Calculated properties

Crystal, Space group, System, Method, Remark, Result
ZrTiPd, P4/mmm, -, PBEsol, -, average DOS within approximately ±0.2 eV of the Fermi level 0.745 states/eV per atom; Voigt–Reuss–Hill shear modulus 51.16 GPa; Hill-averaged Young's modulus 137.2 GPa; c11 213.8 GPa; c12 93.66 GPa; c13 128.3 GPa
Cs2NaAlF6, Fm-3m, "neutral V_Al, cell size N_atoms = 40", PBEsol, -, net spin magnetisation per cell 3 Bohr magnetons; maximum local spin moment 0.363 Bohr magnetons
TaNbN2, P321, -, r2SCAN+rVV10, -, average DOS within approximately ±0.4 eV of the Fermi level 0.113 states/eV per atom
W5Mo, P4/mmm, "(110)-oriented surface, 8.9 Å thick film", MS0, doubtful, average DOS within approximately ±0.2 eV of the Fermi level 0.795 states/eV per atom
Pt5Cu7, Cmmm, -, r2SCAN+rVV10, -, average DOS within approximately ±0.4 eV of the Fermi level 0.599 states/eV per atom
BaSbO2Cl, Cmcm, -, r2SCAN, -, theoretical lowest direct band-gap energy E_dir 3.348 eV
TiNb4Mo5, P4/mmm, "(101) surface, 12.5 Å film", HISS, -, average DOS within approximately ±0.2 eV of the Fermi level 0.629 states/eV per atom
Y3PtIn3Sn2, P-62m, "(10-10)-oriented surface, 6.5 Å thick film", optPBE-vdW, doubtful, work function 3.75 eV
SZO, C2/c, "(001)-oriented surface, 11.1 Å thick film", HSE12, -, theoretical band gap 5.16 eV
barium thiosilicate, Ama2, -, HSE06, -, theoretical max. energy gap near EF 4.098 eV; theoretical E_gap (HOMO-LUMO) 4.098 eV
1T-tin disulfide, -, "neutral V_Sn, 27-atom supercell, Sn-rich conditions", MACE-MPA-0+D3(BJ) (machine-learned potential), -, E_form 5.56 eV
SrCa3Se4, Pm-3m, -, r2SCAN, -, SrSe–CaSe mixing energy (Fm-3m endmembers as reference) 21.29 meV/atom
Zr4Al, I4/m, "(001)-oriented surface, 8.5 Å thick film", r2SCAN, -, average DOS within approximately ±0.2 eV of the Fermi level 1.158 states/eV per atom
Si8C7Ge, F-43m, "neutral Si_C (site 1 of 2), 64-atom supercell, referenced to the pure elements", MACE-MPA-0 (machine-learned potential), -, E_form 2.15 eV
SrIrCuZn, R3m, "neutral Ir_Zn, 32-atom supercell, referenced to the pure elements", PBEsol, -, E_form 0.28 eV
CuInSn, P42/mmc, "(101)-oriented surface, 14.6 Å thick film", vdW-DF-cx, -, work function 4.06 eV